{"formula": "interstitial H in the near-interface region of a pseudomorphic Al0.25Ga0.75N/GaN(0001) heterostructure", "case": "5.3 Å into GaN, measured from its Ga-face (0001) junction with Al0.25Ga0.75N (interface 1), N coordination 1 at defect charge +1, Ga coordination 3 at defect charge -1", "xc": "TASK", "remark": "one site in one model; shallow levels aren't counted", "lowest-energy charge state with the Fermi level at the GaN valence band edge [e]": 1, "q (E_F at GaN CBM) [e]": -1}
{"formula": "an O vacancy with added H near the interface of SiO2 on the polar faces of GaN", "case": "0.7 Å into the amorphous SiO2 from interface 1, the Ga face, (0001), of GaN against SiO2", "xc": "TASK", "remark": "one site in one model; shallow levels aren't counted; the passivant doesn't stay bonded at the defect; includes a wider rearrangement of the stack", "lowest-energy charge state with the Fermi level at the GaN valence band edge [e]": 3, "q (E_F at GaN CBM) [e]": -1}
{"formula": "O vacancy close to the GaN(0001)/Al2O3 interface", "case": "3.8 Å inside the a-Al2O3 layer, measured from interface 2 with the N-face (000-1) of GaN, site bonded to 4 Al atoms", "xc": "HISS", "remark": "one site in one model; shallow levels aren't counted; a lower structure may be missing", "lowest-energy charge state with the Fermi level at the GaN valence band edge [e]": 2, "q (E_F at GaN CBM) [e]": 0.00}
{"formula": "N dangling bond (backed by three Ga) with O in place of the N near the interface of Al2SiO5 on GaN(0001)", "case": "interface 2 (Al2SiO5 on N-polar GaN(000-1)), 1.2 Å into the GaN", "xc": "HSE06", "remark": "one site in one model; shallow levels aren't counted", "lowest-energy charge state with the Fermi level at the GaN valence band edge [e]": 2, "q (E_F at GaN CBM) [e]": 0.00}
{"formula": "interstitial H near the interface of Si3N4 on the polar faces of GaN", "case": "0.0 Å into the amorphous Si3N4 from interface 2, the N face, (000-1), of GaN against Si3N4, bonded to 1 N at charge +1, bonded to 1 N at charge -1", "xc": "HISS", "remark": "one site in one model; shallow levels aren't counted; the defect moves or rebonds away from this site; the H stays a proton, with its electrons on the stack's own atoms", "lowest-energy charge state with the Fermi level at the GaN valence band edge [e]": 1, "q (E_F at GaN CBM) [e]": -1}